Calculated properties

crystal & system & functional & remark & result \\
\hline
α-cristobalite SiO2(101) with 4.9 single silanols per nm² & surface O atom (bonded to H and Si, and to Hf of the adsorbate; level with the adsorbate-free surface's top heavy atom) beside the adsorbed product of the step O-HfCl3* + Me2NNH2 → O-HfCl2(NHNMe2)* + HCl (earlier: HfCl4 binds at O-H and loses Cl as HCl), coverage 0.61 per nm² & PBEsol ΔSCF on r2SCAN+rVV10 geometries & its lab check passed, but had no case like this; the product may have lower forms & core-level O 1s binding energy (from the vacuum level of the adsorbate-free surface, calibrated to one measured line) 539.08 eV; core-level O 1s binding-energy shift (relative to the substrate's own line) 1.14 eV \\
hydroxylated ($\bar{1}$11) facet of m-HfO$_{2}$ bearing 2.3 terminal and 2.3 bridging OH groups plus 2.3 adsorbed H$_{2}$O per nm² & O atom (in C9H21O3Ti; bonded to C and Ti, and to Hf of the surface) of the adsorbed product of the step O-H* + Ti(OiPr)4 → O-Ti(OiPr)3* + iPrOH, coverage 0.76 per nm² & r2SCAN ΔSCF on r2SCAN+rVV10 geometries & its lab check passed, but had no case like this; the product may have lower forms & core-level O 1s binding energy (from the vacuum level of the adsorbate-free surface, calibrated to one measured line) 535.85 eV; core-level O 1s binding-energy shift (relative to the substrate's own line) 1.12 eV; initial-state part of the O 1s shift (relative to the substrate's own line) 0.69 eV; final-state (screening) part of the O 1s shift (relative to the substrate's own line) 0.43 eV \\